Calculated properties

Calculations on Mg substituting for Li (7-fold site) in Li3CeSb2 (P-3m1) (1 in 27) with PBEsol yield a lattice constant a of 4.544 Å, a lattice constant c of 7.258 Å, a mean distance from the doped site to its 7 nearest neighbours of 2.881 Å and a change in volume per atom of 0.508 %. Calculations on ScCo₂BSi (I4mm) with r2SCAN yield a lattice constant a of 3.620 Å, a lattice constant c of 8.872 Å, a density of 5.763 g/cm³, a mean distance to the nearest neighbour of 2.216 Å and a shortest distance between two atoms of 2.056 Å.